Simulation summary

Compound & Symmetry & Case & Method & Remark & Result \\
\hline
In2AlPSb2 & P3m1 & Cd substituting for In (site 3 of 4), 1 in 16 & r2SCAN meta-GGA & doubtful & total spin magnetic moment of the cell 0.415 Bohr magnetons; maximum local spin moment 0.043 Bohr magnetons \\
orthorhombic YNiO$_3$ perovskite & - & point defect Cr$_\text{Y}$, substitution level 1/8 & vdW-DF2 & - & total spin magnetic moment of the cell 10.62 Bohr magnetons; maximum local spin moment 2.700 Bohr magnetons \\
KOsOBr4 & - & Ba substituting for K in a sheet, 1 in 4 & r2SCAN meta-GGA & doubtful: the cells may be in different spin or electronic states, so their differences needn't come from the stated change & total spin magnetic moment of the cell 1.625 Bohr magnetons \\
SrZrO3 & C2/m & neutral Zr vacancy, 40-atom cell & r2SCAN meta-GGA & - & total spin magnetic moment of the cell 4 Bohr magnetons; maximum local spin moment 0.851 Bohr magnetons \\